Calculations on near-interfacial V_O in an amorphous SiO₂/InGaZnO₄ bilayer, both layers amorphous (0.7 Å deep in a-InGaZnO₄, measured from interface 2) with HSE06 (remark: one site in one model; one charge is only metastable; the glass itself may hold the carrier; this method missed its lab check) yield a +1/0 trap level above the valence band edge of amorphous InGaZnO₄ of 2.96 eV.